VWC in P21212 by DFT (r2SCAN) => density 11.75 g/cm³, energy above competing phases 78 meV/atom, cohesive energy 7.10 eV/atom, states at Fermi level 0.54 per eV per atom
Co₃GeSi₅ in P3m1, #156 by DFT (r2SCAN) => density 5.61 g/cm³, energy above competing phases 56 meV/atom, cohesive energy 4.90 eV/atom, states at Fermi level 0.32 per eV per atom
Co4Mn19Se14 in P-4m2 by DFT (r2SCAN) => density 4.97 g/cm³, energy above competing phases 63 meV/atom, cohesive energy 3.82 eV/atom, states at Fermi level 0.03 per eV per atom
MoIr₂ in Pmmn, #59 by DFT (r2SCAN) => density 18.26 g/cm³, energy above competing phases 120 meV/atom, cohesive energy 6.87 eV/atom, states at Fermi level 0.64 per eV per atom
BaMgAg₄ in Cmmm, #65 by DFT (r2SCAN) => density 7.05 g/cm³, energy above competing phases 33 meV/atom, cohesive energy 2.73 eV/atom, states at Fermi level 0.45 per eV per atom
HgZnGeS₄ in I4̄, #82 by DFT (r2SCAN) => density 4.94 g/cm³, energy above competing phases 12 meV/atom, cohesive energy 3.03 eV/atom
Y₂InSi₂ in P4/mbm, #127 by revTPSS => density 5.46 g/cm³, states at Fermi level 0.30 per eV per atom
Ac₂Po₃S₂ in Cmcm, #63 by DFT (r2SCAN) => density 8.33 g/cm³, cohesive energy 4.37 eV/atom, states at Fermi level 0.18 per eV per atom